Computed values

[r²SCAN] trigonal La₄Ti₃O₁₂ in P31c, (112̄0) slab: E_surf = 1.01 J m⁻²
[r²SCAN] Ir2Pt3P10 in P21/c, (100) surface (remark: may be polar): E_surf = 1.47 J m⁻²
[r²SCAN] orthorhombic Hf₂TiPt₃Zn₃ in Pnma, (110) slab: E_surf = 1.65 J m⁻²
[r²SCAN] monoclinic NiTaVO₆ in C2/m, (100) slab: E_surf = 0.83 J m⁻²
[r²SCAN] orthorhombic Hf₂BN in Cmcm, (010) slab: E_surf = 1.72 J m⁻²
[r2SCAN+rVV10] monoclinic Bi₂Mo₃Te₃ in P2₁/m, (101̄) slab: E_surf = 0.19 J m⁻²
[r2SCAN+rVV10] Rb2SnTe4 in C2/m, (010) surface: E_surf = 0.17 J m⁻²
[r²SCAN] tetragonal Fe₈Co₃Pt in I4/mmm, (103) slab: E_surf = 2.75 J m⁻²